Calculated properties

InGaZnO4 (amorphous, low density, 5.53 g/cm³), O atom (bonded to 1 In and 2 Ga; 2.72 Å from the defect) at interstitial H (charge -1; as H on metal; nearest metals Ga at 1.6 Å, Zn at 1.7 Å, Ga at 3.1 Å, Ga at 3.1 Å and Ga at 3.1 Å) by r2SCAN (remark: such values missed their lab check; a learned potential made the glass; usually not the lowest form at this charge) -> C_Q (e²qQ/h) of ¹⁷O 5.72 MHz, quadrupolar asymmetry 0.26